Simulation summary

formula & symmetry & system & theory & remark & result \\
\hline
N2 Ta1 Ti2 W1 & P4mm, tetragonal & - & PET-MAD-S 1.6 (machine-learned potential) & without LO-TO splitting & highest zone-center phonon frequency 557 cm-1 \\
ordered Na$_{0.8}$Li$_{0.2}$I & Immm, orthorhombic & - & r2SCAN & - & mean electron effective mass 0.29 m_e \\
Be1 Mn3 S4 & Cm, monoclinic & - & PBEsol+DMFT & - & largest lasting moment of a d shell in the paramagnet 4.664 μB; largest instantaneous moment of a d shell 4.699 μB \\
N1 W1 & Pm$\bar{3}$m, cubic & biaxially strained by +2% in the (001) plane & PBEsol & - & resistivity times mean free path, ρλ (along c) 11.14 10⁻¹⁶ Ω m²; energy relative to the unstrained cell 25.16 meV/atom; mean in-plane stress, positive in tension 16.82 GPa \\